[PET-OMAD-S+D3(BJ) (machine-learned potential)] RbSrSbCl₆ (space group P312) (remark: doubtful: it relaxed to a cell whose proportions differ from the given one's by over 8%): E_f = -1.77 eV per atom
[DFT-HSE06] ordered PbSnS₁.₅Te₀.₅ (space group Cm): V/N = 27.9 Å³/atom